DFT results

* ordered In$_{0.625}$Al$_{0.25}$Ga$_{0.125}$N (Cm): HISS energy of mixing from In5Al3N8 and In5Ga3N8 in the Cm structure 0.501 meV/atom